Simulation summary

According to the study of adsorption in BEEF-vdW (on RPBE's structures), the (001) surface of TiSnTe (space group P4/nmm) (slab: large) has a σ_BEEF-vdW(ΔE_ads(Cl)) of 0.17 eV.